DFT results

full-Heusler Sr2AuBi, (321) face by r²SCAN → surface energy γ 0.58 J m⁻²
Ag16BiAl15Se8S24 (P1, No. 1), (110) face by r²SCAN → surface energy γ 0.50 J m⁻²
Cu9Al27As18TeSe17 (Pmm2, No. 25), (010) face by r²SCAN (remark: may be polar) → surface energy γ 0.72 J m⁻²
Ta3Mo4 (I4/mmm, No. 139), (217) face by r²SCAN → surface energy γ 3.25 J m⁻²
InVO4 (P-1, No. 2), (11-1) face by r²SCAN → surface energy γ 0.64 J m⁻²
La2Rh3Cu (R-3m, No. 166), (10-11) face by r²SCAN → surface energy γ 1.34 J m⁻²
HgAl2S4 (Fd-3m, No. 227), (210) face by r²SCAN → surface energy γ 0.55 J m⁻²
Mo3N2 (R-3m, No. 166), (10-14) face by PBEsol → surface energy γ 2.91 J m⁻²
Zn8MnTa15N32 (P1, No. 1), (001) face by r²SCAN → surface energy γ 1.31 J m⁻²
GaTi3N2 (P63/mmc, No. 194), (10-10) face by r²SCAN → surface energy γ 1.69 J m⁻²
Mn3FeGe2 (Amm2, No. 38), (101) face, treated as non-magnetic by r2SCAN+rVV10 → surface energy γ 1.91 J m⁻²
Ag2TaNbO6 (P4/mmm, No. 123), (210) face by r²SCAN → surface energy γ 1.05 J m⁻²
AuSn3Se2 (P-3m1, No. 164), (01-11) face by r2SCAN+rVV10 → surface energy γ 0.50 J m⁻²
Sc4V23FeGe24 (C2, No. 5), (11-1) face by PBEsol → surface energy γ 2.07 J m⁻²
PtIn2 (Fm-3m, No. 225), (111) face by r2SCAN+rVV10 → surface energy γ 1.08 J m⁻²
BaSi2 (P6/mmm), (21-31) surface by r²SCAN → surface energy γ 0.40 J m⁻²
TaNb3 (Fm-3m, No. 225), (111) face by r²SCAN → surface energy γ 2.59 J m⁻²
ZrO2 (Pca21, No. 29), (111) face by r²SCAN → surface energy γ 1.35 J m⁻²; vs measured: ZrO2 (phase not stated): mean surface energy 0.6 J/m²
Ag16HgZn7Si8Se32 (I-4, No. 82), (211) face by r²SCAN → surface energy γ 0.39 J m⁻²
Ni2Ga2Ge (P-3m1, No. 164), (02-21) face, treated as non-magnetic by r²SCAN → surface energy γ 1.10 J m⁻²
luzonite Ga3AlAs4 (P-43m, No. 215), (310) face by r²SCAN → surface energy γ 0.94 J m⁻²
PrPt4In (F-43m), (100) surface by r²SCAN → surface energy γ 1.26 J m⁻²
PdCuZn3 (Pnma, No. 62), (015) face by r²SCAN → surface energy γ 1.19 J m⁻²
SrZnBi2 (I4/mmm), (114) surface by r2SCAN+rVV10 → surface energy γ 0.67 J m⁻²
Mn2Ge3O8 (C2/m, No. 12), (111) face by r²SCAN → surface energy γ 1.01 J m⁻²
BaMg8Hg16Cd7S32 (I-42m, No. 121), (001) face by r²SCAN (remark: may be polar) → surface energy γ 0.90 J m⁻²
Li2Nb4O11 (C2/c, No. 15), (100) face by r²SCAN → surface energy γ 0.85 J m⁻²
HoPdSn (Pnma), (101) surface by r²SCAN → surface energy γ 1.10 J m⁻²
CaAu3Sn2 (Pnma, No. 62), (010) face by r²SCAN (remark: perhaps lowered by a distortion) → surface energy γ 0.65 J m⁻²
Ca3Zr2O7 (Cmcm, No. 63), (100) face by r2SCAN+rVV10 (remark: perhaps lowered by a distortion) → surface energy γ 1.30 J m⁻²
Pd16B3 (C2/c, No. 15), (31-1) face by r²SCAN → surface energy γ 1.73 J m⁻²
GdNiSi2 (Cmcm, No. 63), (100) face by r²SCAN → surface energy γ 1.64 J m⁻²